First-principles data

- CCCHCCF adsorbed on Al-terminated theta-CuAl2(001): rev-vdW-DF2 smallest bond length between C of the adsorbate and Al of the surface 2.00 Å, r_max(C–C), adsorbate-internal bonds 1.43 Å, C–H bond length in the adsorbate 1.09 Å, C–F bond length in the adsorbate 1.40 Å
- non-crystalline In–Ga–Zn oxide with [In]:[Ga]:[Zn] = 3:1:2, O atom (bonded to 2 In, 1 Ga and 1 Zn; 2.88 Å from the defect) at interstitial H (charge +1; as a hydroxyl; nearest metals Ga at 2.7 Å, In at 2.8 Å, In at 2.8 Å, In at 2.8 Å and Zn at 2.9 Å): r2SCAN (remark: such values missed their lab check; a learned potential made the glass; includes a lasting rearrangement of the glass; the sign means little, as η is near 1) NQCC C_Q for ¹⁷O -3.74 MHz, quadrupolar asymmetry parameter ηQ 0.94
- amorphous SiO2 with 4.1 OH/nm², band of the O-H stretch of hydrogen-bonded OH bonded to Si (one mode per cell) at the reacting site after the step O-H* + SiPh(OMe)3 → O-SiPh(OMe)2* + MeOH, 1.5 nm² cell: PBEsol (remark: not checked against measurements; one small patch, and a learned potential made the glass; the product may have lower forms) IR intensity per cell with the field normal to the surface 270 km/mol
- amorphous Al2O3 with 7.2 OH/nm², tetrakis(ethylmethylamido)hafnium adsorbed, 2.22 nm² cell: r2SCAN+rVV10 (remark: includes a surface proton's move; one patch of a glass that a learned potential made; the slab has a lower form) Δμz of the cell on adsorption, with z along the outward normal and positive meaning positive end outward 1.03 e Å, ZPE correction to E_ads 0.16 eV, entropy of adsorption in the harmonic approximation at 250 °C and 1 bar -278 J/(mol K)
- amorphous InGaZnO4 generated with a cooling rate of 270 K/ps, In atom (bonded to 5 O; 3.42 Å from the defect) at interstitial H (charge -1; as a hydroxyl; nearest metals Ga at 2.2 Å, In at 2.6 Å, In at 2.6 Å, Zn at 2.9 Å and In at 3.4 Å): LAK on r2SCAN geometries (remark: such values missed their lab check, which had only other elements; a learned potential made the glass; it may ionize in a larger cell; metals trap two of the electrons, and in HSE06 such forms are almost never as stable as charge +1) C_Q(¹¹⁵In) 170 MHz
- the gas-phase dissociative ionization e⁻ + MeOCH2CH2OMe → CH3OCHCH2OCH3⁺ + H + 2 e⁻, parent molecule: 1,2-dimethoxyethane: CCSD(T)//ωB97X-D3(BJ) 0 K thermochemical threshold energy 10.39 eV
- bare MgO(100), reaction Mg(CH3COO)2* + 2 H* (on O) → Mg vacancy holding 2 H + Mg(CH3COO)2(g) at a top Mg atom (originally bonded to 5 O), 1.41 nm² cell: RPBE//r2SCAN+rVV10 (remark: not checked against measurements; a state may be metastable) desorption energy of the etching product 1.29 eV
- c-boron nitride, hydrogen in an interstitial position (H_i), charge -1, C3v symmetry: r2SCAN H–B bond length at the defect 1.182 Å, total magnetic moment (spin contribution) 0 Bohr magnetons